Formula & Space group & Case & Functional & Remark & Calculated smallest direct gap [eV] & observed \\
\hline
Cu$_2$CdSiS$_4$ & Pmn2$_1$ & ε_[010] = +0.75%, uniaxial & GW (G0W0@r2SCAN) & doubtful: the differences between the cells may be largely numerical noise or rounding & 1.910 & unstrained Cu2CdSiS4 (orthorhombic, Pmn21): band gap = 2.45 eV \\
LiSc2TaO6 & R3 & +1.5% biaxial strain in the (0001) plane & AM05 & - & 4.314 & - \\
ZnN$_6$ & C2 & biaxially strained by -1.6% in the (001) plane & r2SCAN+D3(BJ)-ATM & - & 3.855 & - \\
InGaSSe & R3m & -3% biaxial strain in the (0001) plane, other dimensions held & HSE06+D3(BJ) & - & 2.065 & - \\